r2SCAN run on orthorhombic NiGe (space group Pnma), -3% uniaxial strain along [010] finished: electron-phonon resistivity at 300 K = 12 micro-ohm cm; vs experiment: NiGe (Pnma): resistivity = 15 μΩ cm (film)
MS0 run on CaMg2Ag2 (space group I4/mmm) finished: near-Fermi-level density of states (DOS, window half-width ≈ 0.2 eV) = 0.453 states/eV per atom